Calculated properties

the gas-phase dissociation YCp2(SiH3) → YCp2 + SiH3 was studied in PBE0-D3(BJ)//ωB97X-D3(BJ) (remark: not checked against measurements), where its D_0 equals 2.78 eV.
Within rev-vdW-DF2, the band of the antisymmetric Ga-C stretch of CH3 bonded to Ga (one mode per cell) at the reacting site before the step O-GaMe2* + H2O → O-GaMe(OH)* + CH4 (earlier: GaMe3 binds at O-H and loses Me as CH4) on a-InGaZnO4 with 6.9 surface OH sites per nm² (1.2 nm² surface cell) (remark: such values missed their lab check in r2SCAN+rVV10; one small patch, and a learned potential made the glass) is found to have a harmonic frequency ω of 579 cm⁻¹.
Within r2SCAN with HSE06 band edges, Ag_Mg in ordered Mg0.5Zn0.5O (space group Pmc2_1) (ordered alloy, at the chemical-potential limit that minimizes the defect formation energy, μ_Ag = 0 eV and μ_Mg = -4.85 eV referenced to the elements) (remark: the host itself is unstable; the chemical potentials are unsure; not checked against measurements) is found to have an E_form at the VBM (q = +1) of 0.81 eV, an E_form at the VBM (q = 0) of 1.89 eV, an E_form at the VBM (q = -1) of 3.87 eV and a defect formation energy at mid-gap of 1.89 eV.
A surface Cu atom (bonded to 9 Cu, and to Bi of the adsorbate; level with the adsorbate-free surface's top heavy atom; one of 3 alike) beside reacted BiCl3 (split into Bi (on Cu) and 3 × Cl (on Cu)) on pristine Cu(111) (1.14 nm⁻² coverage) was studied in r2SCAN+rVV10 (remark: other products may be lower), where its minimum Cu–Cu bond length equals 2.44 Å, its longest Cu-Cu bond distance equals 2.61 Å and its r(Cu_surf–Bi_ads) equals 2.59 Å.
Within r2SCAN molecular dynamics, one impact of a neutral 75 eV Ar atom on Cl-terminated Si(100)-(2×1) (one Cl per dimer atom) (incident along the surface normal, impact point 0.1 Å from the centre of the widest gap among the topmost atoms, path 1.90 Å from Si at 1.2 Å below the top and 0.15 Å from Si at 2.5 Å below the top, substrate at 0 K, depths relative to the highest host atom, positive downward) (remark: one trajectory, not a mean) is found to have an E_kin,proj(t = 523.4 fs) of 0.07 eV.
the gas-phase insertion MoCp2Cl2 + SiF2 → Mo(SiClF2)Cp2Cl was studied in ωB97X-D3(BJ), where its R_Mo–Cl (reacting bond in reactant 1) equals 2.44 Å, its Mayer bond order in reactant 1 of the Mo–Cl bond involved in the reaction equals 0.91 and its Hirshfeld stockholder charge of the first reactant's molybdenum atom equals 0.50 e.
Within ωB97M-V//ωB97X-D3(BJ), the protonolysis channel of the gas-phase Al(CH3)3 + (CH3)2NNH2 reaction leading to Al(CH3N(CH3)NH)(CH3)2 + CH4 (remark: this method missed its lab check on activation energies) is found to have an enthalpy of activation at 298 K (singlet pathway, from separated reactants) of 10.9 kJ mol⁻¹.
S on P's site next to a vacancy of Ga in zinc-blende GaP (space group F-43m) (charge -1, spin 1/2, about Cs symmetry, nucleus: P with 4 Ga at 2.36 to 2.38 Å, 3.95 Å from the atom with the most spin, mean of 2 alike) was studied in DFT-HSE06, where its local spin population from Voronoi analysis equals 0.022 electrons, its s-projected spin magnetization within the atom's PAW sphere equals 0.001 electrons and its p-projected spin magnetization within the atom's PAW sphere equals 0.013 electrons.
The band of the O-H stretch of weakly hydrogen-bonded OH bonded to Si (the highest in wavenumber of 3 such; one mode per cell) at the reacting site after the step Hf-O-H* + TiCl4 → Hf-O-TiCl3* + HCl (earlier: HfCl4 binds at O-H and loses Cl as HCl, then H2O replaces the grafted group's Cl with OH, releasing HCl (three times)) on α-cristobalite SiO2(101) with 4.9 single silanols per nm² (1.6 nm² cell) was studied in r2SCAN+rVV10 (remark: not checked against measurements; the product may have lower forms), where its infrared intensity I⊥ (per cell, field perpendicular to the surface plane) equals 14 km/mol.
a single Nb adatom on bare AlN(10-10) was studied in transition-state theory on r2SCAN+rVV10 (remark: this method missed its lab check on barriers; assumes that the spin changes freely along the path; functionals disagree on its spin), where its surface-diffusion hop rate per path, lowest-barrier direction, 25 °C equals 2.3 s⁻¹, its surface-diffusion hop rate per path, lowest-barrier direction, 100 °C equals 640 s⁻¹, its surface-diffusion hop rate per path, lowest-barrier direction, 250 °C equals 380000 s⁻¹ and its surface-diffusion hop rate per path, lowest-barrier direction, 400 °C equals 1.3e+07 s⁻¹.
Within DFT-HSE06, the Ba_Hf–V_O center in monoclinic HfO2 (charge -1, spin 1/2, on the O site with 3 Hf at a mean 2.08 Å, about C1 symmetry, nucleus: Hf with 6 O at 2.07 to 2.19 Å, with the most spin) (remark: hardly checked against measurements for such a metal; the orbital term is left out, and may be large; the isotropic part lacks core polarization) is found to have an A_iso(¹⁷⁷Hf) of 237 MHz and a ¹⁷⁷Hf anisotropic hyperfine parameter b (A∥ = a + 2b) of 15.3 MHz.
A Ga atom (bonded to 4 O at 1.83 to 1.86 Å) (the lower in coupling of 2 such) in amorphous gallium zinc oxide with an atomic Ga:Zn ratio of 5:1 (defect-free quenched configuration #6) was studied in HSE06 on r2SCAN geometries (remark: such values missed their lab check; a learned potential made the glass), where its ⁷¹Ga quadrupole coupling C_Q (eQV_zz/h) equals -13.0 MHz.